1. MgGd2La2CaSi2O12 (space group I4_1/acd, #142): DFT (r2SCAN) ΔH_f -3.42 eV/atom
2. In2Hf2N (space group P6_3/mmc, #194): r2SCAN+rVV10 ΔH_f -0.94 eV/atom
3. Ta3MnS6 (space group P6_322, #182): r2SCAN+rVV10 ΔH_f -1.29 eV/atom
4. TiAl (space group C2/m): DFT (PBEsol) ΔH_f -0.39 eV/atom [expt.: TiAl (P4/mmm): formation enthalpy -17.4 kcal/mol (298 K)]
5. ZnSrBaTeO6 (space group R-3, #148): r2SCAN+rVV10 ΔH_f -2.27 eV/atom
6. LuAgV2O7 (space group C2): hybrid DFT (HSE06) ΔH_f -2.48 eV/atom
7. Ag2In2Te3S (space group C2): r2SCAN+rVV10 ΔH_f -0.37 eV/atom
8. Al8In8PdCu16S31 (space group P1, #1): r2SCANh ΔH_f -0.82 eV/atom
9. TaFeCa2O6 (space group P2_1/c, #14): r2SCAN+U ΔH_f -3.02 eV/atom
10. Si39C41 (space group P-4m2, #115): hybrid DFT (HSE06) ΔH_f -0.23 eV/atom
11. VSbO4 (space group C2/c, #15): DFT (r2SCAN) ΔH_f -2.01 eV/atom
12. CsCl-type RuV, spin-restricted: DFT (r2SCAN) ΔH_f -0.28 eV/atom
13. Ti9BaC6O6 (space group C2/m, #12): DFT (r2SCAN) ΔH_f -2.04 eV/atom
14. InTlO2 (space group R32, #155): r2SCAN+rVV10 ΔH_f -1.29 eV/atom
15. Y2Ba2O5 (space group Pnma, #62): DFT (r2SCAN) ΔH_f -3.35 eV/atom
16. ordered Hf0.5Ti0.5Ru2Ge (space group R-3m, #166): DFT (r2SCAN) ΔH_f -0.72 eV/atom